{"formula": "CdZn3Se3Te", "sg": "R3m", "xc": "PBEsol+D3(BJ)", "volume [Å³ per atom]": 24.3}
{"formula": "Hg3BiClI2", "sg": "Pm", "xc": "r²SCAN", "volume [Å³ per atom]": 37.8}
{"formula": "GaInSb", "sg": "P63/mmc, #194", "xc": "rVV10", "volume [Å³ per atom]": 26.5}
{"formula": "YSc2In3Se6", "sg": "C2/m", "xc": "r2SCAN+SOC", "volume [Å³ per atom]": 26.5}